Simulation summary

sodium manganese trichloride (NaMnCl₃) (R3̄); HISS; calculated energy gap 6.05 eV
In₄P₂AsSb (P3m1), at 1 GPa; r²SCAN; calculated energy gap 0.00 eV